Calculated properties

compound & system & method & remark & result \\
\hline
neutral Lu atom interacting with a neutral Re atom in vacuum & lowest electronic state found, head-on collision, by centre-of-mass energy & scalar-relativistic MP2 & not checked against measurements; lacks spin-orbit coupling, which matters here & distance of closest approach (at 100 eV) 1.181 Å \\
neutral Fe atom interacting with a neutral Xe atom in vacuum & lowest electronic state found, head-on collision, by centre-of-mass energy & scalar-relativistic CCSD(T) & not checked against measurements; a point of its curve is missing & distance of closest approach (at 3 eV) 2.087 Å \\
isolated neutral Ni–Ni atom pair & lowest electronic state found, head-on collision, by centre-of-mass energy & scalar-relativistic CCSD(T) & not checked against measurements; a point of its curve is missing; less sure, as one determinant describes the pair poorly & distance of closest approach (at 1 eV) 1.652 Å \\
an isolated pair of neutral Ta and Pb atoms & lowest electronic state found, head-on collision, by centre-of-mass energy & scalar-relativistic Hartree-Fock & not checked against measurements & distance of closest approach (at 300 eV) 1.033 Å; distance of closest approach (at 1000 eV) 0.783 Å; distance of closest approach (at 3000 eV) 0.590 Å \\
neutral La atom interacting with a neutral Pb atom in vacuum & lowest electronic state found, head-on collision, by centre-of-mass energy & scalar-relativistic LDA & not checked against measurements; lacks spin-orbit coupling, which matters here & distance of closest approach (at 1 eV) 2.167 Å; distance of closest approach (at 3 eV) 2.075 Å; distance of closest approach (at 10 eV) 1.886 Å; distance of closest approach (at 30 eV) 1.639 Å; distance of closest approach (at 100 eV) 1.323 Å \\